Task: estimate the DFT-r2SCAN result for the (010) surface of MnPt3Cu (Cmcm) (9.2 Å film) (remark: not the ground state).
Answer: magnetization M 0.89 μ_B/atom

Task: estimate the DFT-PBEsol result for the (101̄0) MoCoP₂ surface (P6₃/mmc, No. 194) (slab thickness = 14.2 Å).
Answer: electron work function 5.00 eV

Task: estimate the DFT-HSE06 result for the (010) surface of MgHg2Te3 (Imm2) (20.6 Å film).
Answer: EA 4.38 eV

Q: What does DFT-r2SCAN give for the (100) GaNbZr surface (P4/nmm, No. 129) (slab thickness = 3.8 Å)?
A: The γ_surf is 2.13 J m-2.

Q: What does DFT-r2SCAN give for the Na_Pb defect (site 2 of 7) in SnPb₇Se₃Te₅ (P1, No. 1) (on 1 of 14 sublattice sites)?
A: The cell length a is 4.464 Å, the b is 7.803 Å, the c-axis length is 15.64 Å, the average distance from the dopant site to its 6 nearest neighbors is 3.177 Å and the change in average atomic volume is -1.161 %.

Q: What does r2SCAN+D3(BJ) give for a neutral Zn vacancy (next to 1 S, 1 Se and 2 Te) in Zn8SSeTe6 (Pmm2) (32-atom cell, from the pure elements) (remark: doubtful)?
A: The defect formation energy is 2.46 eV.

Q: What does optPBE-vdW give for the Cl_O defect (site 3 of 3) in GeS₂O₈ (C2/m, No. 12) (on 1 of 24 sublattice sites)?
A: The computed maximum gap around the Fermi energy is 1.997 eV and the computed occupied-unoccupied gap is 0.500 eV.

Task: estimate the DFT-r2SCAN result for the neutral Ru_W defect in Ru₅Mo₂W (Fmm2, No. 42) (pure-element reservoirs, 32-atom supercell).
Answer: defect formation energy 0.27 eV

Q: What does DFT-HSE06 give for the neutral V_Hf defect in ZrHfN₂ (Pmmn, No. 59) (32-site supercell)?
A: The density of states within about 0.4 eV of the Fermi energy is 0.221 states/eV per atom.

Task: estimate the DFT (LDA) result for Ge substituting for Al (site 3 of 5) in Sr2MgAl7 (P-4m2) (1 in 28).
Answer: density of states within about 0.4 eV of the Fermi energy 0.290 states/eV per atom

Task: estimate the MS1 result for SnGe₄Si (I4̄m2, No. 119) (remark: doubtful: it includes the strain energy of another functional's geometry).
Answer: heat of formation 0.07 eV/atom

Task: estimate the SOGGA11 result for the neutral V_Cu defect (site 1 of 2) in Al₂Cu₂PtIrTi₂ (P4̄m2, No. 115) (pure-element reservoirs, 32-atom supercell) (remark: doubtful: it includes the strain energy of another functional's geometry).
Answer: defect formation energy -0.51 eV

Q: What does DFT-r2SCAN give for the Cu_Ti defect in A15 IrTi₃ (Pm3̄n, No. 223) (on 1 of 24 sublattice sites)?
A: The substitutional energy is 0.48 eV.

Task: estimate the MACE-MPA-0 (machine-learned potential) result for the neutral V_Ni defect in NiTiSi (P6̄2m, No. 189) (pure-element reservoirs, 27-atom supercell).
Answer: defect formation energy 2.19 eV

Task: estimate the DFT-PBEsol result for the (100) NiHf₄Ge surface (I422, No. 97) (slab thickness = 12.9 Å).
Answer: γ_surf 2.32 J m-2

Task: estimate the DFT-r2SCAN result for the neutral V_Li defect in Sr₃Li₄Si₂N₆ (C2/m, No. 12) (pure-element reservoirs, 45-atom supercell).
Answer: defect formation energy 2.24 eV

Q: What does HISS give for the (010) surface of Sn2STe (Pmc21) (13.8 Å film) (remark: doubtful: the cells may differ in a second way, such as a distortion that only some of them made, so their differences needn't come from the stated change)?
A: The computed energy gap is 0.97 eV.

Q: What does DFT-r2SCAN give for the Al_Ga defect in Ga₂InZr₂ (P4/mbm, No. 127) (on 1 of 12 sublattice sites)?
A: The density of states within about 0.4 eV of the Fermi energy is 0.446 states/eV per atom.

Task: estimate the mBEEF result for the (100) Al₄GaN₂P₃ surface (I4̄m2, No. 119) (slab thickness = 5.4 Å) (remark: doubtful: it includes the strain energy of another functional's geometry).
Answer: γ_surf 1.04 J m-2

Q: What does DFT-r2SCAN give for the (110) CuNi₃Co₆ surface (Amm2, No. 38) (slab thickness = 7.6 Å)?
A: The electron work function is 4.48 eV.

Task: estimate the SCAN+rVV10 result for YbCsS₂ (R3̄m, No. 166) (remark: 4f levels left out).
Answer: computed minimum direct band gap 3.088 eV

Task: estimate the DFT-HSE06 result for the Sr_Cs defect in Hg₃Cs₂I₈ (P1, No. 1) (on 1 of 4 sublattice sites) (remark: doubtful: it includes the strain energy of another functional's geometry).
Answer: substitutional energy -0.09 eV

Q: What does DFT (LDA) give for the (100) surface of CdZn2SSe2 (I-4m2) (8.0 Å film) (remark: doubtful: it includes the strain energy of another functional's geometry)?
A: The γ_surf is 0.56 J m-2.

Task: estimate the DFT-PBEsol result for HgCd₅S₃Te₃ (Cm, No. 8) (remark: doubtful: the gap is so narrow that the bands may be inverted).
Answer: orientationally averaged effective hole mass (harmonic average) 0.109 m_0

Task: estimate the TM result for the neutral V_Sn defect in SnHgSe (Cmme, No. 67) (24-site supercell).
Answer: density of states within about 0.4 eV of the Fermi energy 0.286 states/eV per atom

Task: estimate the r2SCAN+D3(BJ) result for the neutral V_O defect (site 1 of 4) in TiSi₃O₈ (P3, No. 143) (pure-element reservoirs, 36-atom supercell).
Answer: defect formation energy 5.58 eV

Q: What does DFT-r2SCAN give for Au substituting for Ni in Ni2VPO7 (Cm) (1 in 6) (remark: doubtful)?
A: The computed maximum gap around the Fermi energy is 0.821 eV.

Task: estimate the DFT-PBEsol result for TaMgSrBaO₆ (F4̄3m, No. 216).
Answer: density of states within about 0.4 eV of the Fermi energy 0.687 states/eV per atom

Q: What does mBEEF give for the Ta_Ti defect (site 1 of 3) in Ni₂Ti₄P₃ (Amm2, No. 38) (on 1 of 16 sublattice sites)?
A: The density of states within about 0.4 eV of the Fermi energy is 0.529 states/eV per atom.

Q: What does DFT-PBEsol give for Rh₃Nb₂Mg (P4/mmm, No. 123)?
A: The density of states within about 0.2 eV of the Fermi energy is 0.858 states/eV per atom.

Q: What does HSE03 give for the (100) surface of TaW6 (I4/mmm) (4.8 Å film)?
A: The computed energy gap is 0.00 eV.

Q: What does SevenNet-l3i5+D3(BJ) (machine-learned potential) give for the Cl_O defect (site 3 of 3) in tricalcium silicate (P6₃mc, No. 186) (on 1 of 20 sublattice sites)?
A: The substitutional energy is 4.35 eV.